Within RPBE, adsorbed Au cluster of size n = 3 on Ag(111) (lowest form found, unreacted with the surface) (remark: the same calculation in r2SCAN+rVV10 missed its lab check) is found to have a binding energy per atom against isolated adatoms (positive if bound) of 0.07 eV, an energy to detach one atom as an isolated adatom of 0.20 eV, an energy per atom relative to the bulk metal of 0.26 eV and a binding energy per atom against free atoms (positive if bound) of 2.20 eV.
a 2-atom W cluster on chlorinated monoclinic HfO2(-111), with 2.3 terminal Cl and 6.9 bridging Cl per nm² (lowest form found, including any reaction with the surface) was studied in r²SCAN+rVV10 (remark: this method missed its lab check; may include a change of the surface itself; it reacts with the surface, and a lower structure may well be missing), where its binding energy per atom against isolated adatoms (positive if bound) equals 0.54 eV, its energy per atom relative to the bulk metal equals 4.34 eV and its binding energy per atom against free atoms (positive if bound) equals 4.02 eV.